DFT results

Calculations on a single Y adatom on graphene with GGA-PBEsol (remark: the same calculation in r2SCAN+rVV10 missed its lab check on metal adatoms) yield an adsorption energy from the free atom (negative if bound) of -1.952 eV.

With GGA-PBEsol, we obtain for an isolated Co adatom on Al(111) whose top layer contains Ga at a fraction of 1/4 (remark: the same calculation in r2SCAN+rVV10 missed its lab check on metal adatoms; the adatom is metastable, as it's lower once it enters or rearranges the surface; functionals disagree on its spin; the added element's arrangement is assumed) an adsorption energy from the free atom (negative if bound) of -4.327 eV.

Calculations on a single Pb adatom on the Ru(0001) surface with GGA-PBEsol (remark: the same calculation in r2SCAN+rVV10 missed its lab check on metal adatoms) yield an adsorption energy from the free atom (negative if bound) of -4.473 eV.

Calculations on a single Ir atom adsorbed on monolayer 1T-HfS2 with rev-vdW-DF2 (remark: the same calculation in r2SCAN+rVV10 missed its lab check on metal adatoms) yield an adsorption energy from the free atom (negative if bound) of -5.252 eV.

Calculations on one Pb atom adsorbed on a monolayer of h-BN with GGA-PBEsol (remark: the same calculation in r2SCAN+rVV10 missed its lab check on metal adatoms) yield an adsorption energy from the free atom (negative if bound) of -0.429 eV.

Calculations on a single Ni adatom on Cu(110) with RPBE (remark: the same calculation in r2SCAN+rVV10 missed its lab check on metal adatoms) yield an adsorption energy from the free atom (negative if bound) of -3.278 eV.

Calculations on a single O adatom on the Ir(110) surface with r²SCAN+rVV10 (remark: not checked against measurements; the program warned about an electronic state; the slab's magnetism may be an artefact) yield an adsorption energy from the free atom (negative if bound) of -5.386 eV.

Calculations on a single Rh adatom on the Ag(100) surface with r²SCAN+rVV10 (remark: this method missed its lab check on metal adatoms) yield an adsorption energy from the free atom (negative if bound) of -3.263 eV.